Na3VNF5 (space group P-1) by r²SCAN+U → ρ_calc 2.34 g/cc, decomposition energy (negative if stable) 111 meV/atom